| Crystal | System | Method | Remark | D_0 [eV] |
|---|---|---|---|---|
| gas-phase dissociation Te(OH)(OMe) → Te(OH) + OCH3 | - | r2SCAN-D4//ωB97X-D3(BJ) | not checked against measurements | 2.17 |
| the gas-phase dissociation SnMe2Cl2 → SnMeCl2 + CH3 | - | PBE0-D3(BJ)//ωB97X-D3(BJ) | not checked against measurements | 2.81 |
| gas-phase bond fission of SeOF$_3$ yielding SeF$_3$ + O | - | PBE0-D3(BJ)//ωB97X-D3(BJ) | not checked against measurements | 2.66 |
| gas-phase dissociation Mg(allyl)2 → Mg(allyl) + allyl | - | r2SCAN-D4//ωB97X-D3(BJ) | not checked against measurements | 2.01 |
| gas-phase bond fission of BF$_3$(NH$_3$) yielding BF$_2$(NH$_3$) + F | - | PBE0-D3(BJ)//ωB97X-D3(BJ) | not checked against measurements | 7.14 |
| gas-phase dissociation PMe2(NCO) → PMe(NCO) + CH3 | - | B2GP-PLYP-D3(BJ)//ωB97X-D3(BJ) | not checked against measurements | 2.95 |
| gas-phase dissociation TeEtF → TeEt + F | - | r2SCAN-D4//ωB97X-D3(BJ) | not checked against measurements | 3.56 |
| gas-phase dissociation Mg(OMe) → Mg + OCH3 | - | B2GP-PLYP-D3(BJ)//ωB97X-D3(BJ) | not checked against measurements | 2.55 |
| gas-phase dissociation SnMe2(OMe) → SnMe2 + OCH3 | - | CCSD(T)//ωB97X-D3(BJ) | not checked against measurements | 2.29 |
| gas-phase dissociation AuMe(PF3) → AuMe + PF3 | - | B2GP-PLYP-D3(BJ)//ωB97X-D3(BJ) | not checked against measurements | 1.50 |
| gas-phase dissociation Rh(dmae) → Rh + dmae | dmae: 2-dimethylaminoethoxo | B2GP-PLYP-D3(BJ)//ωB97X-D3(BJ) | not checked against measurements; a ground state's spin is unsure; an atom's spin-orbit lowering may be too small | 3.35 |
| the gas-phase dissociation Rh(MeCp)(C2H4) → Rh(MeCp) + C2H4 | - | r2SCAN-D4//ωB97X-D3(BJ) | not checked against measurements | 2.17 |
| the gas-phase dissociation SeH(OMe) → SeH + OCH3 | - | B2GP-PLYP-D3(BJ)//ωB97X-D3(BJ) | not checked against measurements | 2.11 |
| gas-phase dissociation BCl3(OMe2) → BCl2(OMe2) + Cl | - | PBE0-D3(BJ)//ωB97X-D3(BJ) | not checked against measurements | 4.83 |
| gas-phase dissociation TiF4(SMe2) → TiF4 + Me2S | - | ωB97M-V//ωB97X-D3(BJ) | not checked against measurements | 0.52 |
| gas-phase bond fission of SnCl$_2$(OH$_2$) yielding SnCl(OH$_2$) + Cl | - | ωB97M-V//ωB97X-D3(BJ) | not checked against measurements | 4.17 |
| gas-phase bond fission of CFBrI$_2$ yielding CFI$_2$ + Br | - | PBE0-D3(BJ)//ωB97X-D3(BJ) | not checked against measurements | 2.37 |
| gas-phase dissociation Sn(NEtMe) → Sn + NEtMe | - | B2GP-PLYP-D3(BJ)//ωB97X-D3(BJ) | not checked against measurements; an atom's spin-orbit lowering may be too small | 2.58 |
| the gas-phase dissociation BF3(PMe3) → BF2(PMe3) + F | - | PBE0-D3(BJ)//ωB97X-D3(BJ) | not checked against measurements | 6.69 |
| the gas-phase dissociation GeMe3(SMe) → GeMe2(SMe) + CH3 | - | B2GP-PLYP-D3(BJ)//ωB97X-D3(BJ) | not checked against measurements | 3.28 |
| gas-phase bond fission of SnOCl yielding SnCl + O | - | PBE0-D3(BJ)//ωB97X-D3(BJ) | not checked against measurements | 3.35 |
| gas-phase dissociation ZrCp(OH) → Zr(OH) + Cp | - | r2SCAN-D4//ωB97X-D3(BJ) | not checked against measurements | 4.63 |
| gas-phase bond fission of CrO$_2$Br$_2$ yielding CrO$_2$Br + Br | - | r2SCAN-D4//ωB97X-D3(BJ) | not checked against measurements; the double hybrid and the other functionals disagree | 2.86 |
| gas-phase dissociation SiH2Et2 → SiH2Et + C2H5 | - | ωB97M-V//ωB97X-D3(BJ) | not checked against measurements | 3.69 |